DFT results

Compound; Space group; Case; Functional; Result
β-gallium oxide; -; Be-on-Ga substitution, tetrahedrally coordinated Ga site, charge state -1; HSE06 hybrid DFT; "distance between Be and its 2 nearest O neighbours 1.66 Å; spring constant along the Be–O axis for each of the 2 nearest O atoms 4.1 eV/Å²; interatomic distance r(Be–O) to the 3rd closest O atom 1.68 Å; Be–O stretching force constant for the 3rd nearest O atom 3.2 eV/Å²; Be–O distance (4th nearest O atom) 1.84 Å; bond-stretching force constant k between Be and its 4th closest O atom -1.8 eV/Å²"
bixbyite indium oxide; Ia-3; Be-on-In substitution, In site with C2 symmetry, charge state -1, Be relaxed off-site; DFT (PBEsol); "d(Be–O) for the 4th closest O atom among the neighbours of Be and of its initial site 2.86 Å; k_stretch(Be–O) for the 4th closest O to Be among those adjacent to it or to its initial site -1.1 eV/Å²; d(Be–O) for the 5th closest O atom among the neighbours of Be and of its initial site 2.92 Å; k_stretch(Be–O) for the 5th closest O to Be among those adjacent to it or to its initial site -1.0 eV/Å²; d(Be–O) for the 6th closest O atom among the neighbours of Be and of its initial site 3.12 Å; k_stretch(Be–O) for the 6th closest O to Be among those adjacent to it or to its initial site -1.0 eV/Å²"
magnesium oxide (MgO); -; Be-on-Mg substitution, uncharged defect, beryllium relaxed away from the ideal site; DFT (PBEsol); "Be–O distance for the 3 nearest O atoms among the neighbors of Be and of its initial site 1.69 Å; k_stretch(Be–O) for the 3 nearest O neighbouring Be or its starting site 3.1 eV/Å²; interatomic distance between Be and the 4th through 6th closest of the oxygen atoms adjacent to it or to its unrelaxed position 2.50 Å; Be–O stretching force constant for the 4th to 6th nearest O among the neighbors of Be and of its initial site -2.7 eV/Å²"
indium gallium zinc oxide (ZnInGaO4); R3m; Be-on-In substitution, ordered structure, charge state -1, off-center Be; r2SCAN meta-GGA; "Be–O distance for the 3 nearest O atoms among the neighbors of Be and of its initial site 1.64 Å; k_stretch(Be–O) for the 3 nearest O neighbouring Be or its starting site 5.3 eV/Å²; interatomic distance between Be and the 4th through 6th closest of the oxygen atoms adjacent to it or to its unrelaxed position 2.86 Å; Be–O stretching force constant for the 4th to 6th nearest O among the neighbors of Be and of its initial site -1.2 eV/Å²"
zinc oxide (ZnO); -; Be-on-Zn substitution, neutral charge state; HSE06 hybrid DFT; "shortest Be–O interatomic distance 1.70 Å; radial force constant of the shortest Be–O pair 2.5 eV/Å²; d(Be–O) for the 2nd–4th nearest O atoms 1.73 Å; radial force constant kr between Be and each of the 2nd to 4th closest neighbouring O atoms 1.3 eV/Å²"